[r²SCAN] Cu-doped Σ9 (114)[1-10] symmetric tilt grain boundary of fcc Ir, solute swapped for an Ir atom 2.7 Å from the plane of the boundary, one per 1.25 nm² of boundary area (remark: this method missed its lab check): segregation energy from substitutional solution in bulk iridium (negative when the solute is bound) = -0.42 eV